Computed values

[r2SCAN+rVV10] freestanding HfO₂ membrane with (010) faces and 12 cation layers, derived from the monoclinic P21/c polymorph, uncovered surfaces (remark: not checked against measurements; the k-mesh can miss a band edge): energy from the valence band maximum to the vacuum level (average of both surfaces) = 8.26 eV, mean electron affinity of the two faces = 3.98 eV, theoretical bandgap energy (counting any surface states) = 4.28 eV